[mBEEF] AuCu [P-6m2]: density of states within about 0.2 eV of the Fermi level = 0.283 states/eV per atom, mean Fermi velocity = 11.66 10⁵ m/s
[WC] La3In2 [Immm, #71], under biaxial strain of -1.2% in the (010) plane: density of states within about 0.2 eV of the Fermi level = 0.938 states/eV per atom
[HSE] HfPtS3Te [P3m1]: density of states within about 0.2 eV of the Fermi level = 0.130 states/eV per atom
[optB86b-vdW] LaCoIn5 [P4/mmm, #123]: density of states within about 0.2 eV of the Fermi level = 0.429 states/eV per atom
[GGA-PBEsol] ZrCuSi2 [P4/nmm, #129]: density of states within about 0.2 eV of the Fermi level = 0.424 states/eV per atom
[GGA-PBEsol] Cu6InSn [P-6m2], on the lattice of Ni6InSn: density of states within about 0.2 eV of the Fermi level = 0.282 states/eV per atom
[WC] RbNaHgF6 [P312, #149]: density of states within about 0.2 eV of the Fermi level = 1.222 states/eV per atom
[HSEsol] InAlNSb [P2221] (remark: doubtful: it relaxed to a cell whose proportions differ from the given one's by over 8%): density of states within about 0.2 eV of the Fermi level = 0.321 states/eV per atom